First-principles data

LaCu3Ga2Rh2O12 [Pn-3] by DD-r2SCANH with spin-orbit coupling => excess of the least direct gap over the band gap by DD-r2SCANH 0.08 eV
ZnPtTe4 [P2/m] by r2SCAN+D4 => shear modulus 29 GPa, Young's modulus 75 GPa
Ti2CrB6 [P6/mmm] by r2SCAN => volume 8.3 Å³/atom
In2TiO5 [Pnma] by HSE06 => calculated band gap 3.69 eV
YTa3C4 [R-3m] by PBEsol => density 11.92 g/cm³, energy above competing phases 7 meV/atom, states at Fermi level 0.27 per eV per atom
Ti2Cu12O [P-3] by r2SCAN => formation energy -0.34 eV/atom
Sr3GeSe [Pnma] by r2SCAN => formation energy -1.24 eV/atom
Li10Ba2Cu19 [P-6m2] by r2SCAN => density 4.87 g/cm³, energy above competing phases 28 meV/atom, cohesive energy 3.04 eV/atom, states at Fermi level 0.38 per eV per atom